Computed values

rev-vdW-DF2//r2SCAN+rVV10 gives the etch reaction 1/2 In2O3(s) + 3 CH3COOH(g) → In(CH3COO)3(g) + 1.5 H2O(g) of In2O3(s) in Ia-3 (remark: only r2SCAN+rVV10 has a lab check's verdict) an overall reaction energy per removed atom of 0.08 eV.
ωB97M-V//ωB97X-D3(BJ) predicts that the reaction AlH2(SiH3)(g) + e⁻ → AlH(SiH3)⁺(g) + H⁻(g) + e⁻ (remark: not checked against measurements) has an E_th (thermochemical, 0 K) of 9.26 eV.
binary-encounter-Bethe (BEB) theory on Hartree-Fock orbitals with an ωB97M-V threshold gives gaseous Ru(acac)2(CO) (name: bis(acetylacetonato)(carbonyl)ruthenium) (remark: not checked against measurements; Hartree-Fock's electronic state may differ from DFT's) a maximum total ionisation cross section by electron impact of 35.0 Å² and a peak position of the electron-impact ionization cross section of 84 eV.
scalar-relativistic r2SCAN gives the isolated neutral Ca–Hf diatomic system (pair potential normalized to the Coulomb repulsion of the bare nuclei, lowest electronic state obtained) (remark: not checked against measurements; lacks spin-orbit coupling, which matters here) an interatomic screening function at 2.8 Å separation of -8.63e-05.
LAK ΔSCF on r2SCAN geometries predicts that a Ga atom (neighbours O at 1.92, 1.94, 1.99 and 1.99 Å; H at 1.66 Å; nearest metal Zn at 2.71 Å; 1.66 Å from the defect) at an O vacancy holding one H (charge -1; as H on metal; the missing O was bonded to 1 In, 1 Ga and 2 Zn; nearest metals Zn at 1.7 Å, Ga at 2.0 Å, Zn at 2.3 Å, In at 2.5 Å and Zn at 3.2 Å) in amorphous InGaZnO4 of low density (4.75 g/cm³) (remark: not checked against measurements; a learned potential made the glass; it may ionize in a larger cell; metals trap two of the electrons, and in HSE06 such forms are almost never as stable as charge +1; without the cell's charged background, about 0.2 eV higher per unit of positive charge) has a Ga 2p core-level shift (CLS) from the mean Ga binding energy in the pristine film of -0.10 eV.
r2SCAN ΔSCF on r2SCAN+rVV10 geometries gives a C atom (in C8H11O2Si; bonded to H and 2 C; one of 5 alike) of the adsorbed product of the step O-H* + SiPh(OMe)3 → O-SiPh(OMe)2* + MeOH on hydroxyl-covered monoclinic HfO2(-111) with OH densities of 2.3 nm⁻² (terminal) and 2.3 nm⁻² (bridging) (adsorbate coverage of 0.76 per nm²) (remark: its lab check passed, but had no case like this; the product may have lower forms) a C 1s core-electron binding energy (CEBE) from the adsorbate-free substrate's vacuum level on a scale anchored to one measured line of 289.54 eV.
rev-vdW-DF2 predicts that the reaction chain-C6* → CCCCC* + C* on Ir(111) (chain-C6: a chain of bare carbon atoms) has a length of the breaking C-C bond at the TS of 1.95 angstrom, a rigid-slab imaginary frequency at the first-order saddle point, given as a positive number of 423 cm-1, a net QTAIM charge on the adsorbate in the transition state of -1.07 e and a ZPVE correction to the forward barrier height of -0.08 eV.
TASK on r2SCAN+rVV10 geometries predicts that 2H-WSe2:N (P63/mmc, [N] = 6.7×10²⁰ cm⁻³, 2.08% of Se sites) (ordered uncharged dopants in a bulk layered crystal, r2SCAN+rVV10-optimized lattice of the undoped material, spin-orbit effects ignored) (remark: not checked against measurements; its carriers are neither clearly free nor bound; the valence band edge is ill-defined) has a doping-induced energy shift of the lowest VBM sublevel, minority spin of -0.482 eV, a spectral weight of the lowest sublevel of the split VB edge for minority spin of 26 %, a ΔE_VBM (doped − undoped, 2nd-lowest sublevel, minority spin) of 0.268 eV and a spectral weight of the second-lowest-energy component of the split valence band maximum in the minority-spin channel of 70 %.
ωB97X-D3(BJ) gives the reactant complex of the gas-phase protolysis IrCp(CO)2 + HCOOH → Ir(HCOO)(CO)2 + CpH (singlet) a ΔS(298 K, 1 bar) relative to separated reactants of -155.4 J/(mol K) and a Σq_Hirshfeld (atoms of reactant 1) of 0.08 e.
r2SCAN ΔSCF on HSE06 geometries predicts that an O atom (bonded to 3 Hf at 2.07 to 2.10 Å; 2.8 Å from the defect's centre; 3.2 Å into the monoclinic HfO2 from the interface) at an O vacancy with added 2 H (charge 0; 1.2 Å into the monoclinic HfO2 from the interface) in a stack of monoclinic HfO2(001) on amorphous SiO2 (remark: atoms' shifts narrowly missed their lab check; one small model of the interface) has an E_B(O 1s, with defect) − E_B(O 1s, same atom without defect) of -0.07 eV.
RPBE gives N in bcc Mo at the Σ = 3 symmetric tilt boundary, GB plane (111), rotation axis [1-10] (areal solute density 1/0.69 nm⁻²) (remark: the same calculation in r2SCAN missed its lab check) a segregation energy at the most stable site, relative to an interstitial site in bulk Mo (negative = favorable segregation) of -2.25 eV.
r2SCAN+rVV10 predicts that P42/nmc tetragonal HfO2, Al on 6.25% of cation sites, compensating O vacancies on 1.56% of O sites (unstressed, disorder represented by a single Hf30Al2O63 quasirandom cell) (remark: not checked against measurements; the tetragonal cell is distorted, and is tetragonal only on average) has an isotropic aggregate bulk modulus, (K_V + K_R)/2 of 220 GPa and a shear modulus (Voigt–Reuss–Hill average) of 81 GPa.
LAK on r2SCAN geometries gives a Ga atom (bonded to 4 O; to 6 O without the defect; 2.07 Å from the defect) at an O vacancy (charge 0; the missing O was bonded to 2 In and 2 Ga; nearest metals In at 2.0 Å, In at 2.0 Å, Ga at 2.1 Å, Ga at 2.5 Å and Ga at 3.1 Å) in a-InGaO (In:Ga = 1:5) (remark: such values missed their lab check; a learned potential made the glass) a ⁷¹Ga quadrupolar coupling constant C_Q of 29.2 MHz.
HSE06 on r2SCAN geometries gives an extra Pb atom in hydrogenated amorphous silicon carbonitride (SiCN:H) with 39% H (charge 0, mean over cells' lowest sites) (remark: not checked against measurements; the glass is a bond-switching model) an incorporation energy relative to an isolated Pb atom of -1.33 eV.
PBEsol (partly with r2SCAN force constants) + T-matrix and Boltzmann transport predicts that F on O's site in rutile GeO2 in P42/mnm (charge +1, no free-carrier scattering, 1e20 defects/cm³, averaged over directions) (remark: the same calculation in r2SCAN missed its lab check on dopants that give free carriers; the defect's scattering is probably a little low) has a lattice thermal conductivity κ_L at 300 K for a boundary mean free path of 20 nm of 13.0 W/m-K, a lattice thermal conductivity κ_L at 300 K for a boundary mean free path of 100 nm of 22.8 W/m-K and a lattice thermal conductivity κ_L at 300 K for a boundary mean free path of 1000 nm of 34.0 W/m-K.
RPBE on r2SCAN+rVV10 geometries gives one Ta atom on a free-standing pristine WS2 monolayer with the trigonal prismatic 1H structure (remark: the same calculation in r2SCAN+rVV10 missed its lab check; a lower state that displaces an atom of the sheet isn't counted) a binding energy at the most stable site, relative to the free atom (positive = bound) of 2.11 eV.
PBE0-D3(BJ) gives gaseous Ni(nacnac)2 (nacnac: N,N'-dimethyl-2,4-pentanediiminato) an energy of the BS singlet above the triplet of 35.3 kJ/mol.
DD-r2SCAN gives a nitrogen vacancy defect (Vac_N) in orthorhombic disilicon dinitride oxide (Si2N2O) in Cmc2_1 (net magnetization 0 μB (q = -1), 1 μB (q = -2)) a configuration coordinate displacement ΔQ for the -1/-2 transition of 1.48 amu^½ Å and a largest atom displacement on changing charge state, -1/-2 of 0.11 angstrom.
optB88-vdW//rev-vdW-DF2 predicts that the Langmuir–Hinshelwood reaction between MoO(NH2)(OH)* and H* giving MoO(NH2)* and H2O* on Mo/N-terminated beta-Mo2N(001) (remark: this method puts whole depositions too far uphill) has a Δ_rE for separately adsorbed species of 0.69 eV.
DFT (r2SCAN) gives wurtzite Al0.67Sc0.33N with Mg on 2.08% of the cation sites and Hf on 2.08% of the cation sites (stress-free, one quasi-random Al30Sc16HfMgN48 cell) a static k value perpendicular to the c-axis at fixed strain of 9.54 and a static dielectric constant along c at fixed strain of 13.33.
PBEsol on r2SCAN+rVV10 geometries predicts that Sc substituting for Al paired with O substituting for N at the 180° domain wall on (21-30) in wurtzite AlN (IDB* domain wall, kink-to-kink distance 2½ cells, step carried by the kinks already present, charge +1, two-site defect at (0.333, 0.667, 0) and (0.333, 0.667, -0.5) of the nonpolar parent unit cell, planar defect density of 1 per 82 Å² of wall) (remark: not checked against measurements; uncorrected for its images' field, which can attract the wall) has a ΔE‡ of the domain-wall step through the defect, easier direction of 0.540 eV, a barrier to the wall stepping through the defect in the less favorable direction of 0.698 eV, an overall DW propagation barrier across the defect site (easier direction) of 1.137 eV and an overall migration barrier of the domain wall past the defect in the harder direction of 1.305 eV.
RPBE on rescaled PBEsol geometries predicts that the Al-ended (100) surface of RuAl in Pm-3m (unreconstructed) (remark: not checked against measurements) has a workfunction of 3.1 eV.
ωB97M-V/SMD//B3LYP-D4 predicts that the first transition state in the aqueous cleavage of the Si-Cl bond of SiH3-Cl by HF (3 further explicit waters, etchant at 1 mol/L, associative path; at this point: Si-F forms and 2 H transfers) has a Si-Cl Wiberg bond order (bond to the leaving group) of 0.75, a partial charge on the central Si from IAO population analysis of 0.82 e, an intrinsic atomic orbital (IAO) charge of the departing chlorine of -0.45 e and a bond order (Wiberg) of the nascent Si–F bond of 0.13.
r2SCAN+rVV10 gives one Bi atom on free-standing monolayer 1T-ZrS2 with one S vacancy in the upper face (where it lands from above, in a periodic sheet of 47 atoms) a highest occupied level relative to vacuum on the atom side of -5.54 eV and an ε_LUMO relative to E_vac on the atom's side of -5.20 eV.
r2SCAN-D4//ωB97X-D3(BJ) gives gaseous PtI (name: platinum monoiodide) (remark: not checked against measurements; includes a large, rough spin-orbit shift; probably a little low, as the bonds to iodine come out too short) an electron affinity at the fixed neutral geometry of 2.33 eV.
r2SCAN+rVV10//rev-vdW-DF2 predicts that the reaction cyclo[CH(SiCl)CHCHCHCH]* → cyclo[CH(Si)CHCHCHCH]* + Cl* on Si-terminated TiSi(210) (axes b < c < a) (remark: not checked against measurements) has a Δ_rE for separately adsorbed species of 0.21 eV.
RPBE gives one adsorbed Ta atom on an Co(0001) substrate a nearest-neighbor Co distance at the lowest-energy site of 2.27 angstrom, a height above the topmost atom of the clean surface at the most stable adsorption site of 1.71 angstrom, a QTAIM (Bader) charge at the minimum-energy site of 0.68 e, an absolute Hirshfeld spin moment of the adatom at its most stable site of 0.76 Bohr magnetons and an energy in the hcp hollow less that in the fcc hollow of -0.258 eV.
DFT-LDA gives anatase-type TiO2 containing 1 oxygen vacancy and 2 Ti-site Bi for every 8 formula units (minimum-energy configuration among those examined, no residual stress, sp. gr. P-1, anatase parent-cell axes (a ≤ b), monodomain at constant strain and 0 K) (remark: the same calculation in r2SCAN+rVV10 missed its lab check; the anatase cell is probably only metastable) a directionally averaged static relative permittivity ε_r of 35.2, a static dielectric tensor component ε_aa of 23.8, a static permittivity ε_b of 54.1 and a static dielectric constant along c of 27.7.
B3LYP-D4/C-PCM predicts that the second transition state in the aqueous cleavage of the Ge-O bond of Ge(OH)2F-OSiH3 (a cluster model of SiGe's oxide) by HF2⁻ (3 further explicit waters, etchant at 1 mol/L, associative path; at this point: Ge-F forms and H transfer) has an interatomic distance r(Ge-O) for the bond to the departing group of 1.809 angstrom, an abs(ν_imag) of 155 cm-1, an interatomic distance r(Ge-F) for the developing bond of 2.461 angstrom and an angle θ between the incipient bond and the bond to the leaving group (LG) of 175 °.
r2SCAN-D4//ωB97X-D3(BJ) predicts that the gas-phase ion-pair process e⁻ + C3F3 → CF2⁺ + C2F⁻ + e⁻ (parent molecule: trifluoropropargyl radical) (remark: not checked against measurements) has an E_th (thermochemical, 0 K) of 12.47 eV.
B2GP-PLYP-D3(BJ)//ωB97X-D3(BJ) gives the gas-phase dissociative ionization e⁻ + CoCp(CO)(N2) → CoCp(CO)⁺ + N2 + 2 e⁻ (remark: not checked against measurements; a ground state's spin is unsure) an E_th (thermochemical, 0 K) of 8.84 eV.
DFT (PBEsol) predicts that the band of the symmetric C-H stretch of CH3 bonded to N (3 modes per cell) at the reacting site before the step O-H* + O-Hf(NEtMe)3* → (O)2Hf(NEtMe)2* + HNEtMe (earlier: Hf(NEtMe)4 binds at O-H and loses NEtMe as HNEtMe) on amorphous SiO2 with 4.1 OH/nm² (1.5 nm² surface cell) (remark: one small patch, and a learned potential made the glass) has an average length of the stretching bonds of 1.111 angstrom.